First-principles data

[DFT-r2SCAN] RbZnF₃ in P6₃/mmc: formation energy = -2.75 eV per atom
[DFT-r2SCAN] La₂Ru₄BP₃ in P4mm: formation energy = -1.02 eV per atom
[DFT-r2SCAN] CaPdSi3 in Cmm2: formation energy = -0.51 eV per atom
[r2SCAN+rVV10] Li₅Hg₂Bi₅ in P4mm: formation energy = -0.32 eV per atom
[DFT-r2SCAN] CaGaSi in P-6m2: formation energy = -0.53 eV per atom
[DFT-r2SCAN] ordered NaZnAs₀.₅P₀.₅ in P4mm: formation energy = -0.53 eV per atom
[DFT-PBE] KAuGeH in P3m1: formation energy = -0.22 eV per atom
[DFT-r2SCAN] SrCe2N3 in P-3m1: formation energy = -1.50 eV per atom
[DFT-r2SCAN] LaTiVO6 in Pna21: formation energy = -3.21 eV per atom
[r2SCAN+rVV10] In₃PS₂ in P3m1: formation energy = -0.55 eV per atom
[DFT-r2SCAN] ScRuSb in Pnma: formation energy = -0.76 eV per atom
[r2SCAN+rVV10] CaNbVO₆ in Cm: formation energy = -2.98 eV per atom
[DFT-r2SCAN] SnSe in R3m: formation energy = -0.41 eV per atom [lab value: SnSe (Pnma): formation enthalpy -88.7 kJ/mol (298.15 K)]
[DFT-PBE] Sr₂Pd in I4/mmm: formation energy = -0.40 eV per atom
[DFT-r2SCAN] Pt₃CuGa₈ in Pm3̄m: formation energy = -0.49 eV per atom
[r2SCAN+rVV10] Pb₄MnSe₅ in R3̄m: formation energy = -0.68 eV per atom
[HSE06+D3] TlOH in Cmc2₁: formation energy = -0.79 eV per atom [lab value: TlOH (phase not stated): formation enthalpy -57.44 kcal/mol, or -0.8303 eV/atom (298 K)]
[DFT-r2SCAN] Ac₂Hg₃Ga₅ in P4̄m2: formation energy = -0.51 eV per atom
[r2SCAN+rVV10] CsHBr₂ in I4/mcm: formation energy = -1.19 eV per atom
[DFT-r2SCAN] NaPd₇H₂ in Fm3̄m: formation energy = -0.10 eV per atom
[DFT-r2SCAN] ordered LiBr₀.₂₅Cl₀.₇₅ in Pm3̄m: formation energy = -1.97 eV per atom
[DFT-r2SCAN] ScWC2 in R-3m: formation energy = -0.48 eV per atom
[DFT-r2SCAN] AlTiN₂ in R3̄m: formation energy = -1.57 eV per atom
[r2SCAN+rVV10] CsSiPTe in Cc: formation energy = -0.54 eV per atom
[DFT-r2SCAN] Y2AlSi3 in Imm2: formation energy = -0.59 eV per atom
[r2SCAN+rVV10] cubic perovskite CsAuBr₃: formation energy = -0.99 eV per atom
[DFT-r2SCAN] ordered Cs₀.₅K₀.₅O in P6₃/mmc: formation energy = -1.13 eV per atom
[r2SCAN+rVV10] Pb₃TeSe₂ in P3̄m1: formation energy = -0.60 eV per atom
[DFT-r2SCAN] Ir₂Se₃ in R3̄c: formation energy = -0.33 eV per atom
[DFT-r2SCAN] PbLaGaS₄ in P2₁: formation energy = -1.38 eV per atom
[r2SCAN+rVV10] SiI₂ in P2₁/m: formation energy = -0.30 eV per atom
[DFT-r2SCAN] Pt4Be3 in Im-3m: formation energy = -0.69 eV per atom